{"formula": "CC(O)CHC(CF)O adsorbed on Al/Cu-terminated η2-CuAl(001) (axes b < c < a)", "xc": "rev-vdW-DF2", "remark": "the surface itself rearranges; some starts fell apart, so it may be short-lived", "shortest C–Al bond length between adsorbate and surface [Å]": 1.94, "shortest C–Cu bond length between adsorbate and surface [Å]": 2.02, "shortest O–Al bond length between adsorbate and surface [Å]": 1.82, "shortest F–Al bond length between adsorbate and surface [Å]": 1.88, "longest C-C bond length in the adsorbate [Å]": 1.47, "C–O bond length in the adsorbate [Å]": 1.35}
{"formula": "CH3CHC adsorbed on Al-terminated Ni2Al3(10-11)", "xc": "rev-vdW-DF2", "shortest C–Al bond length between adsorbate and surface [Å]": 2.01, "longest C-C bond length in the adsorbate [Å]": 1.52, "maximum C-H bond length within the adsorbate [Å]": 1.11}